Computed values

Experiment gives IrS2 (Pnma) a formation enthalpy of -138 kJ/mol. We ran r²SCAN on IrS₂ [C2/m] and found that its formation energy is -0.47 eV/atom.
We ran r²SCAN on La₂Pt₄Ga₃P [P4̄m2] and found that its formation energy is -1.08 eV/atom.
We ran r²SCAN on AgCuSe [C2/m] and found that its formation energy is -0.14 eV/atom.
When Ba₇SnBi₂O₂ [I4/mmm] is calculated with r²SCAN+rVV10, the formation energy is -1.70 eV/atom.
We ran r²SCAN on Hf₃Nb₃Al₂ [Pmmm] and found that its formation energy is -0.22 eV/atom.
We ran r²SCAN on Hf₂AuZn₂ [P4/mbm] and found that its formation energy is -0.38 eV/atom.
We ran r²SCAN on NbFePd14 [P4/mmm] and found that its formation energy is -0.18 eV/atom.
When KSbBrF₃ [P1̄] is calculated with r²SCAN, the formation energy is -2.36 eV/atom.